Calculations on Hf_Zr (14-fold site) in orthorhombic SnAl2Zr5 in Fmmm, No. 69 (1 in 20) with HSE06 yield a substitution energy E_sub of 0.1 eV. Calculations on Ca substituting for La in La3ZnAlS7 in P63 (1 in 12) with r2SCAN yield a substitution energy E_sub of 2.8 eV. Calculations on Ti substituting for Ta in HfTaC2 in R-3m (1 in 7) with PBEsol yield a substitution energy E_sub of -0.4 eV. Calculations on Co_Cu in tetragonal Cu2BaO2 in I41/amd, No. 141 (1 in 12) with HSE06 (remark: doubtful: it includes the strain energy of another functional's geometry) yield a substitution energy E_sub of -0.4 eV. Calculations on Pb_Sb (4-fold site) in orthorhombic PdIrLaSb2 in Cmme, No. 67 (1 in 12) with r2SCAN yield a substitution energy E_sub of 1.1 eV. With mBEEF, we obtain for Re_Si in tetragonal iron disilicide in P4/mmm, No. 123 (1 in 16) a substitution energy E_sub of 2.0 eV. With revTPSS, we obtain for Bi substituting for W in W in Im-3m (1 in 32) (remark: doubtful: it includes the strain energy of another functional's geometry) a substitution energy E_sub of 3.3 eV. With PBEsol, we obtain for Cu_Ni in hexagonal trinickel carbide in P6322, No. 182 (1 in 18) a substitution energy E_sub of 0.5 eV. Calculations on Sb_Ge in tetragonal Sc4Ge2O in I4/mmm, No. 139 (1 in 10) with PET-MAD-S 1.6 (machine-learned potential) yield a substitution energy E_sub of -0.1 eV. With HSE06, we obtain for Ga substituting for Zn in HfZrZn4 in F-43m (1 in 16) a substitution energy E_sub of -0.7 eV. With MACE-MPA-0 (machine-learned potential), we obtain for Mn_Zr in β-zirconium monosilicide in Cmcm, No. 63 (1 in 12) a substitution energy E_sub of 2.3 eV. Calculations on S_O in cubic FeRuBa2O6 in Fm-3m, No. 225 (1 in 24) with TM (remark: not the ground state; doubtful: it includes the strain energy of another functional's geometry) yield a substitution energy E_sub of 3.3 eV.